Computed values

Zr3Co4Sn (I4/mmm); DFT-r2SCAN; decomposition energy ΔE$_d$ (compound minus competing phases) 25 meV atom⁻¹; total density of states (TDOS) at E$_F$ 0.35 per eV per atom
triclinic C$_2$H$_6$O$_2$Se (P$\bar{1}$); r2SCAN+D4; decomposition energy ΔE$_d$ (compound minus competing phases) 261 meV atom⁻¹
orthorhombic tin(II) bromide (Pnnm); r2SCAN+rVV10; decomposition energy ΔE$_d$ (compound minus competing phases) 55 meV atom⁻¹
hexagonal Pb$_2$HgCl$_6$ (P$\bar{6}$2m); r2SCAN+rVV10; decomposition energy ΔE$_d$ (compound minus competing phases) 71 meV atom⁻¹
rhombohedral lithium orthoborate (R3m); DFT-r2SCAN; decomposition energy ΔE$_d$ (compound minus competing phases) 32 meV atom⁻¹
tetragonal Ta$_3$Ni$_2$C$_3$ (P4/nmm); DFT-r2SCAN; decomposition energy ΔE$_d$ (compound minus competing phases) -2 meV atom⁻¹
monoclinic lithium metaborate dihydrate (P2); r2SCAN+rVV10; decomposition energy ΔE$_d$ (compound minus competing phases) 30 meV atom⁻¹
rhombohedral CsScV$_2$O$_7$ (R3m); DFT-r2SCAN; decomposition energy ΔE$_d$ (compound minus competing phases) -14 meV atom⁻¹
trigonal NaLi$_2$AlH$_6$ (P$\bar{3}$); DFT-r2SCAN; decomposition energy ΔE$_d$ (compound minus competing phases) 14 meV atom⁻¹
monoclinic Zn$_2$(Se$_2$)$_2$·11H$_2$O (P2$_1$); r2SCAN+rVV10; decomposition energy ΔE$_d$ (compound minus competing phases) 33 meV atom⁻¹
orthorhombic Lu$_3$Pt$_5$Al$_6$ (Immm); DFT-r2SCAN; decomposition energy ΔE$_d$ (compound minus competing phases) 0 meV atom⁻¹; total density of states (TDOS) at E$_F$ 0.39 per eV per atom
orthorhombic NaLiY$_2$O$_4$ (Pmma); DFT-r2SCAN; decomposition energy ΔE$_d$ (compound minus competing phases) 24 meV atom⁻¹